We ran optB88-vdW//rev-vdW-DF2 on the reaction Zn(C2H5)* → Zn* + C2H5* on Pt(111) (remark: the same calculation in rev-vdW-DF2 missed its lab check; no saddle, as the path falls straight to the products) and found that its energy of the proposed path's top above the adsorbed reactant is 0.17 eV.
When a Ga atom (neighbours O at 1.88, 1.92, 1.94 and 2.00 Å; H at 1.61 Å; nearest metal Ga at 2.99 Å; 1.61 Å from the defect) at an O vacancy holding one H (charge -1; as H on metal; the missing O was bonded to 1 In, 2 Ga and 1 Zn; nearest metals In at 1.6 Å, Ga at 2.0 Å, Ga at 2.1 Å, Zn at 2.7 Å and Ga at 3.5 Å) in a-In–Ga–Zn–O with cation ratio In:Ga:Zn = 2:3:1 is calculated with r2SCAN ΔSCF (remark: not checked against measurements; a learned potential made the glass; it may ionize in a larger cell; metals trap two of the electrons, and in HSE06 such forms are almost never as stable as charge +1; without the cell's charged background, about 0.2 eV higher per unit of positive charge), the core-level Ga 2p binding-energy shift (relative to its element's mean in the defect-free film) is -0.32 eV.
When the Bi_Ta defect in ferroelectric lithium tantalate is calculated with DFT-HSE06 (remark: a further charge may be stable), the highest stable charge is 0.00 e and the lowest stable charge is -2 e.
We ran PBEsol on r2SCAN geometries on an extra Zr atom in amorphous Ru37Ta37N26 (relaxed from the largest voids, mean over sites) (remark: the same calculation in r2SCAN missed its lab check; a learned potential made the glass; single hops understate the barrier to diffusion) and found that its barrier of the easiest single hop is 1.98 eV and its solution energy at the easiest hop's saddle (against bulk Zr) is 1.08 eV.
When a Zn atom (bonded to 4 O at 1.95 to 2.07 Å) in amorphous In-Ga-Zn oxide (In:Ga:Zn = 1:1:4) (defect-free, quenched sample 5) is calculated with DFT-r2SCAN (remark: such values missed their lab check; a learned potential made the glass; the sign means little, as η is near 1), the quadrupole coupling C_Q of ⁶⁷Zn is -15.4 MHz and the field-gradient asymmetry η is 0.90.
We ran LAK on r2SCAN geometries on substitutionally Hf-doped MgZnO2 (Pmc21), Hf_Mg on 3.12% of the Mg sites, 6.6×10²⁰ cm⁻³ (ordered-alloy model without spin-orbit coupling, periodic arrangement of neutral dopant atoms, undoped bulk r2SCAN cell dimensions) (remark: not checked against measurements) and found that its number of free electrons per dopant is 2.
We ran r2SCAN+rVV10 on wurtzite-type Zn0.67Mg0.33O containing Si at 2.08% of cation sites and charge-balancing cation vacancies at 2.08% of cation sites (fully relaxed, single Zn30Mg16SiO48 SQS) and found that its mean Bader charge of Zn is 1.28 e, its mean Bader charge of Mg is 1.74 e, its mean Bader charge of Si is 3.30 e and its mean Bader charge of O is -1.45 e.
When vanadium (V, which isn't a vacancy) on Ga's site in zinc-blende GaP (space group F-43m) (in its lowest form at each charge) is calculated with DFT-r2SCAN (remark: not checked against measurements), the lowest principal value of the elastic dipole (positive if it expands the crystal) (charge -1, Fermi level at the valence band top) is 0.2 eV, the middle principal value of the elastic dipole (positive if it expands the crystal) (charge -1, Fermi level at the valence band top) is 0.2 eV and the highest principal value of the elastic dipole (positive if it expands the crystal) (charge -1, Fermi level at the valence band top) is 4.1 eV.